Computed values

According to DFT (r2SCAN), the Li7AsO2 (110) surface in #227 (alternate slab termination) (remark: perhaps lowered by a distortion) has a surface energy σ of 1.04 J m⁻².
According to DFT (r2SCAN), the (021) surface of Hf4Zr3SbO16 in P1 has a surface energy σ of 1.32 J m⁻².
At the DFT (r2SCAN) level, the ZnNi2Si3 (01-12) surface in #160 (non-spin-polarized) shows a surface energy σ of 1.43 J m⁻².
At the hybrid DFT (HSE06) level, InBi3Te6 in #160 shows a calculated E_gap of 0.51 eV.